Computed values

* Ba3Mg2Al7 (C2/m), Li substituting for Mg, 1 in 6: AM05 (remark: doubtful: it includes the strain energy of another functional's geometry) ΔE_sub -0.04 eV
* Pd2Mg4Ca (No. 136), Cd incorporated on the Mg sublattice, substituted fraction x = 1/16: HSE06 ΔE_sub -0.08 eV
* Cu8AgPt3 (No. 47), Zn incorporated on the Pt sublattice (next to 12 Cu), substituted fraction x = 1/12: r2SCAN ΔE_sub 0.08 eV
* InTi4C2P (No. 187), Sc incorporated on the Ti sublattice (site 2 of 2), substituted fraction x = 1/16: PBEsol ΔE_sub 0.45 eV
* SrAsH (No. 11), Se incorporated on the As sublattice, substituted fraction x = 1/16: HSE06 (remark: doubtful: it includes the strain energy of another functional's geometry) ΔE_sub 0.07 eV
* Ga2Mg5Ca (No. 71), Cd incorporated on the Ga sublattice, substituted fraction x = 1/6: HSE06 ΔE_sub 0.33 eV
* FeYC (No. 131), La incorporated on the Y sublattice, substituted fraction x = 1/8: TM (remark: doubtful: it includes the strain energy of another functional's geometry) ΔE_sub 0.83 eV
* Sn2Zn2PAs3 (No. 5), Si incorporated on the P sublattice, substituted fraction x = 1/4: LDA ΔE_sub 1.23 eV
* inverse trirutile V2WO6, As incorporated on the vanadium sublattice, substituted fraction x = 1/8: PBEsol (remark: doubtful: the cell isn't fully relaxed) ΔE_sub 3.87 eV
* Hf4S4SeTe3 (No. 156), La incorporated on the Hf sublattice (next to 3 S and 3 Se), substituted fraction x = 1/12: r2SCAN+D3(BJ) ΔE_sub -0.32 eV
* L12 Ir3Nb, Re incorporated on the Nb sublattice, substituted fraction x = 1/8: r2SCAN+SOC (remark: doubtful: it includes the strain energy of another functional's geometry) ΔE_sub 2.47 eV
* MgZnSSe (Cm), Li substituting for Zn (next to 1 S and 3 Se), 1 in 8: PET-OMat-S+D3(BJ) (machine-learned potential) ΔE_sub -0.29 eV